First-principles data

Formula & Symmetry & System & Functional & Result \\
\hline
KAlSe2 & I4/mcm & (110) surface & r2SCAN meta-GGA & surface energy γ 0.2 J m⁻² \\
W3Au2Si6 & Immm & - & r2SCAN meta-GGA & volumetric mass density 11.39 g/cm3; cohesive energy (E_coh) 5.44 eV per atom; D(EF) 0.267 per eV per atom \\